First-principles data

When monoclinic TiZrSiGe in P2$_{1}$/m, No. 11 is calculated with DFT-PBEsol, the volume is 16.4 Å³ per atom.

We ran DFT-PBE on a selenium-for-antimony substitution (site 2 of 6) in rhombohedral Ga$_{7}$AsSb$_{6}$ in R3m, No. 160 (x_Se = 5.56%) and found that its density of states within about 0.4 eV of the Fermi level is 0.092 states/eV per atom.

We ran PBE0 on Mo2SSeTe2 in P3m1 and found that its computed widest gap near the Fermi level is 1.666 eV and its computed gap between filled and empty levels is 1.666 eV.

We ran PBE+D3(BJ) on a vanadium-for-tungsten substitution in trigonal WNbS$_{2}$Se$_{2}$ in P3m1, No. 156 (1 out of 4) and found that its lattice constant a is 3.292 Å, its lattice constant c is 12.26 Å, its mean distance from the doped site to its 6 nearest neighbours is 2.440 Å and its change in volume per atom is -0.196 %.

When N substituting for C (next to 4 Ta) in TaSiC2 in P3m1 (1 in 16) is calculated with DFT-PBEsol, the substitution energy is -1.98 eV.

We ran DFT-PBE on the neutral arsenic self-interstitial in trigonal Al$_{2}$Ga$_{4}$As$_{5}$Sb in P3m1, No. 156 (36-atom supercell) (remark: doubtful) and found that its net spin moment of the cell is 0.125 μB and its largest spin moment on one atom is 0.026 μB.

We ran DFT-PBEsol on a selenium-for-antimony substitution in cubic Al$_{4}$SbAs$_{3}$ in P$\bar{4}$3m, No. 215 (1 out of 4) and found that its substitution energy is -0.52 eV.

When the (001) facet of pyrite-type PdAs$_{2}$ (slab thickness = 9.0 Å) is calculated with DFT-PBEsol, the work function is 4.92 eV.